| Compound | Functional | Resistance-area product [fΩ m²] |
|---|---|---|
| F-doped Ru (10-14) GB (substitutional, tight site) | LDA (SIESTA, on a learned potential's structure, single-ζ, transmission mesh ang: 180) | 0.7163 |
| (21-30) GB in Ru | r2SCAN (our DFT code, on a learned potential's structure, lead ang: 30, transmission mesh ang: 130) | 0.5763 |
| W Σ5(310) grain boundary with Si at interstitial site 1 | LDA (CP2K, on a learned potential's structure) | 1.366 |
| a Σ7 twist (0001) grain boundary in Ru with S in hole 1 and S in hole 2 and S for its roomy atom and S for its tight atom | r2SCAN (our DFT code, on a learned potential's structure) | 0.9538 |
| Σ11(113) grain boundary in Cu with H in hole 1 and its roomy atom taken out and Si for its tight atom, in a 2-fold cell | r2SCAN (CP2K, on a learned potential's structure) | 0.4542 |
| Mo Σ5(310) grain boundary with S at interstitial site 1 | r2SCAN (CP2K, on a learned potential's structure) | 1.251 |
| Cu Σ5(210) grain boundary with substitutional S at the tight site | LDA (SIESTA, on a learned potential's structure, single-ζ) | 0.8296 |
| a Σ11(113) grain boundary in Cu with C in hole 1, in a 3-fold cell | r2SCAN (CP2K, on a learned potential's structure) | 0.4489 |